Calculated properties

Calculations on fluorine on the oxygen site (FO) in orthorhombic Y3O4Br (Cmcm) (on the 4c site with fractional coordinates (0, 0.57, 0.25)) with r²SCAN with HSE06 band edges (remark: further charges may be stable) yield a (+/0) level relative to the valence band maximum of 5.21 eV and a donor ionization energy (+/0) of 0.56 eV.